r²SCAN+rVV10 run on chlorine-passivated Si(111) surface with one Cl per outermost Si atom, O atom (in O2Ru; bonded to Ru) of reacted RuO4 (split into ClO2Ru (with Cl from the slab, on Si) and 2 × O (on Si)), adsorbed at a surface density of 0.87 × 10¹⁴ per cm² (remark: other products may be lower) finished: bond length O-Ru = 1.61 Å, height above the adsorbate-free surface's top heavy atom = 2.5 Å